Simulation summary

Task: estimate the rVV10 result for In substituting for V in VMoO5 (P4/n) (1 in 4).
Answer: average DOS within approximately ±0.4 eV of the Fermi level 0.128 states/eV per atom, spin polarization around the Fermi energy 88.62 %, total magnetization of the cell 2 μ_B and largest local magnetic moment (spin contribution) 0.493 μ_B

Q: What does DFT-r2SCAN give for Ca8Cu3Ni (No. 6)?
A: The atomic volume is 30.2 A^3/atom.

Task: estimate the DFT-r2SCAN result for CaSn2Zn2 (No. 129).
Answer: average DOS within approximately ±0.4 eV of the Fermi level 0.207 states/eV per atom

Q: What does HSE06+D3(BJ) give for Cl6CuIr (No. 12)?
A: The average DOS within approximately ±0.4 eV of the Fermi level is 0.064 states/eV per atom, the spin polarization around the Fermi energy is -84.35 % and the largest local magnetic moment (spin contribution) is 0.656 μ_B.

Task: estimate the DFT-r2SCAN result for Nb at the Si position in B20 NiSi (No. 198) (1 out of 16).
Answer: average DOS within approximately ±0.4 eV of the Fermi level 0.394 states/eV per atom

Task: estimate the r²SCAN+D3(BJ) result for I at the Se position (site 5 of 6) in AlGa7Se6Te2 (No. 156) (1 out of 18).
Answer: unit-cell edge length a 3.854 Å, unit cell dimension c 32.61 Å, average nearest-neighbor distance at the 3-coordinate dopant site 2.819 Å and relative change in volume per atom 0.867 %

Task: estimate the PET-OMAD-S (machine-learned potential) result for CdMgHgZnS4 (C2).
Answer: alloy formation enthalpy from the C2 parent compounds CdHg2ZnS4 and CdMg2ZnS4 2.512 meV per atom

Q: What does DFT-HSE06 give for Al5W (No. 182)?
A: The average DOS within approximately ±0.4 eV of the Fermi level is 0.158 states/eV per atom.

Task: estimate the DFT-r2SCAN result for Sc3PtZn3Si2 (P31m).
Answer: average DOS within approximately ±0.4 eV of the Fermi level 0.366 states/eV per atom

Q: What does DFT-PBEsol give for Pd4Zn5Zr (No. 123)?
A: The wavenumber of the lowest-lying optical phonon at the Brillouin zone centre (negative if imaginary) is 61.92 1/cm.

Task: estimate the DFT-PBEsol result for the (100) surface of FeCoGa (I4mm) (7.1 Å film).
Answer: ⟨dNN⟩ 2.358 Å, film thickness (nucleus to nucleus) 5.876 Å and shortest interatomic distance 2.262 Å

Q: What does DFT-HSE06 give for P at the O position (site 1 of 2) in Al2MgO6Ti (No. 146) (1 out of 24)?
A: The calculated widest gap in the density of states around EF is 2.134 eV, the calculated HOMO-LUMO energy gap ΔEHL is 2.134 eV, the total magnetization of the cell is 1 μ_B and the largest local magnetic moment (spin contribution) is 0.426 μ_B.